Within DFT (PBEsol), Mn$_{3}$HfP$_{2}$ (space group No. 107) is found to have an elastic tensor component C$_{13}$ of 116.6 GPa, an elastic tensor component C$_{33}$ of 323.6 GPa, an elastic tensor component C$_{44}$ of 85.04 GPa, a largest local spin magnetic moment μ$_{spin}$ of 2.912 μ_B, a Poisson's ratio (Hill) of 0.279 and a v$_{L}$ (polycrystal) of 5.930 km/s.

Within hybrid DFT (HSE06), ordered HgS$_{0.5}$Te$_{0.5}$ (space group No. 160) is found to have a calculated band-gap energy of 0.00 eV.

Within DFT (PBEsol), Nb3Ru4Cu (space group I4/mmm) is found to have a resistivity ρ at 300 K of 34.3 μΩ cm.

In$_{5}$N$_{3}$As$_{2}$ (space group No. 166) was studied in HISS, where its D(E) averaged from about 0.2 eV below to about 0.2 eV above E$_{F}$ equals 0.198 states/eV per atom.

Within DFT (PBEsol), zircon VLuO$_{4}$ (ε_[110] = +2%, uniaxial) is found to have a static k value of 12.1.

Within WC, TiSiO$_{4}$ (space group No. 82) (remark: doubtful) is found to have a direction-averaged hole mass m$_{h}$ (harmonic mean) of 1.591 m_e.

Within r²SCAN+rVV10, Al$_{2}$ZnCu$_{3}$ (space group No. 123) is found to have a D(E) averaged from about 0.2 eV below to about 0.2 eV above E$_{F}$ of 0.189 states/eV per atom.

Within DFT (PBEsol), Ag3K2CsSb2 (space group R-3m) (at the lattice parameters of RbK2Ag3Sb2) (remark: doubtful) is found to have a static k value of 13.2.

NiCu$_{3}$Mo$_{2}$Ti$_{6}$ (space group No. 107) was studied in hybrid DFT (HSE06), where its calculated band-gap energy equals 0.00 eV.

Within DFT (PBEsol), ZrAgGe2 (space group P4/nmm) is found to have a D(E) averaged from about 0.2 eV below to about 0.2 eV above E$_{F}$ of 0.418 states/eV per atom, a shear modulus (VRH average) of 68.60 GPa, an E$_{Hill}$ of 173.3 GPa, an elastic tensor component C$_{11}$ of 200.3 GPa, an elastic tensor component C$_{12}$ of 103.4 GPa and an elastic tensor component C$_{13}$ of 80.88 GPa.

ordered Sc$_{0.5}$Al$_{0.5}$N (space group No. 160) (at 8 GPa) was studied in DFT (r2SCAN) (remark: doubtful), where its direction-averaged hole mass m$_{h}$ (harmonic mean) equals 3.759 m_e.

Within r²SCAN+D3(BJ)-ATM, BaC$_{2}$ (space group No. 12) is found to have a lowest q = 0 optical phonon frequency ν$_{opt}$ (minus sign if imaginary) of 42.69 cm^-1, a mean high-frequency relative permittivity of 3.388 and a directionally averaged long-wavelength refractive index of 1.841.

Pb3Si3Ge2 (space group Pmm2) was studied in optB88-vdW, where its formation energy from the elements equals 0.31 eV per atom.

Be$_{7}$HgS$_{5}$Se$_{3}$ (space group No. 156) was studied in PET-OMat-S+D3(BJ) (machine-learned potential), where its shear modulus (VRH average) equals 49.63 GPa, its E$_{Hill}$ equals 124.3 GPa, its elastic tensor component C$_{11}$ equals 147.7 GPa, its elastic tensor component C$_{12}$ equals 49.24 GPa, its elastic tensor component C$_{13}$ equals 41.53 GPa and its elastic tensor component C$_{33}$ equals 196.3 GPa.

Within MACE-MPA-0 (machine-learned potential), Ga$_{2}$ZnMgBa (space group No. 119) is found to have a volume of 24.5 Å³/atom.

TiGeSi$_{2}$O$_{8}$ (space group No. 71) (under biaxial strain of -0.8% in the (001) plane) was studied in DFT (PBEsol) (remark: without LO-TO splitting), where its highest optical phonon frequency at Γ equals 892 cm^-1.

Within DFT (r2SCAN), ordered Cs$_{0.4}$Li$_{0.6}$At (space group No. 12) (under biaxial strain of +3.6% in the (100) plane) is found to have a strain energy of 4.728 meV/atom and a direction-averaged in-plane stress σ$_{ip}$ (positive for tension) of 0.475 GPa.

Within r²SCAN+SOC, GaCuSe$_{2}$ (space group No. 156) (in the CuInSe$_{2}$ lattice) (remark: doubtful) is found to have a mean Fermi speed of 2.409 10⁵ m/s.

MoN$_{2}$F$_{4}$ (space group No. 2) (ε_[100] = -0.8%, uniaxial) was studied in r²SCAN+rVV10, where its longest F bond length in the first coordination shell equals 2.069 angstrom and its avg. transverse strain ε$_{T}$ equals 0.243 %.

Within DFT (PBEsol), PdAgSn4 (space group P4/mmm) is found to have a volume of 23.5 Å³/atom.

ScKO$_{2}$ (space group No. 194) was studied in DFT (PBEsol) (remark: without LO-TO splitting), where its highest optical phonon frequency at Γ equals 594 cm^-1.

Within DFT (PBEsol), Sn$_{2}$RbCsO$_{3}$ (space group No. 5) is found to have a direction-averaged hole mass m$_{h}$ (harmonic mean) of 0.275 m_e, a shear modulus (VRH average) of 12.76 GPa, an E$_{Hill}$ of 32.15 GPa, a Poisson's ratio (Hill) of 0.260 and a v$_{L}$ (polycrystal) of 2.819 km/s.

Within Stillinger-Weber (force field), Zn$_{5}$S$_{3}$SeTe (space group No. 160) (under biaxial strain of -1.5% in the (10$\bar{1}$0) plane) is found to have a lowest q = 0 optical phonon frequency ν$_{opt}$ (minus sign if imaginary) of 49.66 cm^-1.

GaNaO$_{2}$ (space group No. 166) (under biaxial strain of +3% in the (0001) plane) was studied in vdW-DF3-opt2 (remark: doubtful; without LO-TO splitting), where its highest optical phonon frequency at Γ equals 521 cm^-1.